(112̄0) Al₂InSb₃ surface (space group P3m1, trigonal), slab thickness = 6.6 Å; PW91; ionization potential (IP): 4.7 eV
(010) β-disilver telluride surface, slab thickness = 9.1 Å; PBE; ionization potential (IP): 4.7 eV
rock-salt AgCl (space group Fm-3m), (001) surface, 16.9 Å film; r2SCAN; ionization potential (IP): 5.8 eV; vs experiment: AgCl (Fm-3m): ionisation energy 7.55 eV (UPS)
(010) In₃PAsSb surface (space group Cm, monoclinic), slab thickness = 4.4 Å; SCAN; ionization potential (IP): 5.2 eV